compound & space group & case & functional & result \\
\hline
Sr$_{2}$TiSnO$_{6}$ & I4/m & - & GGA-PBE & static k value 35 \\
Mn2BiCl & P3m1 & at 1.5 GPa & PBEsol+U & maximum local spin moment 4.362 μ_B \\